First-principles data

Formula, Method, Remark, "Standard deviation over samples of E_a for defect diffusion, charge state +2, T from 100 to 400 °C [eV]"
V_O in amorphous In-Zn-O (In:Zn = 1:1 at. ratio), HSE06 (relaxed in HSE06) + transition-state theory with r²SCAN prefactors, a learned potential made the glass; not checked against measurements, 0.14